Calculated properties

| crystal | space group | system | functional | result |
|---|---|---|---|---|
| YTi2B2 | No. 139 | at the lattice parameters of LaTi2B2 | r2SCAN | electronic density of states near the Fermi level (within about 0.2 eV) 0.789 states/eV per atom |
| In7Bi3As2Sb2 | No. 160 | - | r2SCAN | crystal density 6.251 g cm⁻³; avg. NN distance rNN 2.780 Å; a-axis length 4.607 Å; unit-cell parameter c 79.08 Å; mean distance between the indium site and the 4 closest atoms 2.825 Å |